The (11-20) surface of Ba2AuP (R3m) (4.6 Å film) was studied in HSE06, where its nearest-neighbor distance averaged over all atoms equals 3.031 angstrom, its geometric slab thickness excluding atomic radii equals 2.055 angstrom and its closest atom–atom distance equals 2.963 angstrom.
Within PBEsol, a strontium-on-zirconium substitution (SrZr) (6-fold site) in Zr3AlC2 MAX phase (site fraction 1/18) is found to have a DOS near EF (about ±0.4 eV) of 0.357 states/eV per atom.
Within LDA+SOC, the Ga5P3As2(100) surface (Imm2, #44) (3.9-Å-thick slab) is found to have a VBM depth below vacuum of 5.66 eV.
Within PBEsol, a neutral phosphorus-on-gallium antisite defect (PGa) (site 3 of 3) in In3Ga3P2As4 (P3m1, #156) (48-atom cell, μi = μi(pure element)) (remark: doubtful) is found to have an E_f of 1.76 eV.
Within PBEsol, the (001) surface of orthorhombic YFeO3 (Pnma) (10.3 Å film) is found to have a surface energy σ of 1.21 J m⁻².
Within PET-OMAD-S+D3(BJ) (machine-learned potential), Bi4Se7S (Cm, #8) is found to have a largest normal-mode wavenumber at the simulation cell's Brillouin-zone center of 265.7 cm^-1 and a ΔE_mix vs. C2/m BiSe2 and C2/m BiS2 of 2.692 meV per atom.
The (100) surface of ZrMnPt2 (I4/mmm) (12.0 Å film) was studied in LDA, where its magnetic moment per atom equals 0.92 Bohr magnetons per atom.
Within LDA, a titanium-on-tantalum substitution (TiTa) in 1T-tantalum disulfide (site fraction 1/9) is found to have a DOS near EF (about ±0.4 eV) of 0.469 states/eV per atom.
Within r2SCAN, a beryllium-on-silicon substitution (BeSi) (site 3 of 3) in moissanite-6H (silicon carbide) (site fraction 1/24) is found to have a substitutional energy of 3.83 eV.
Mg3RhCu2In3 (P-62m, #189) was studied in BLYP (remark: doubtful: it includes the strain energy of another functional's geometry), where its enthalpy of formation equals -0.13 eV atom⁻¹.
A two-dimensional (2D) nanosheet of HfTe5 (hafnium pentatelluride) was studied in TASK, where its theoretical widest gap in the density of states around EF equals 0.956 eV and its theoretical electronic gap between occupied and empty levels equals 0.956 eV.
Within r2SCAN+D3(BJ)-ATM, Sr2InGa3O8 (R-3m, #166) is found to have a hole eff. mass (directional harmonic avg.) of 3.889 m0, a largest normal-mode wavenumber at the simulation cell's Brillouin-zone center of 683.6 cm^-1 and a ΔE_mix vs. Fd-3m SrIn2O4 and Fd-3m SrGa2O4 of 4.299 meV per atom.
the ZrNi2Sn(10-10) surface (P63/mmc, #194) (7.3-Å-thick slab) was studied in PBEsol, where its E_vac − EF equals 3.99 eV.
Neutral interstitial lead (Pb_i) in MgPb2S2Se (I4/mmm, #139) (30-atom simulation cell) was studied in r2SCAN, where its largest atomic shift in the host crystal equals 2.942 angstrom.
the Pt5Cu7(010) surface (C2/m, #12) (12.1-Å-thick slab) was studied in PBEsol, where its E_vac − EF equals 4.89 eV.
Within r2SCAN, Ba3Mg2In7 (R-3m) is found to have an enthalpy of formation of -0.48 eV atom⁻¹.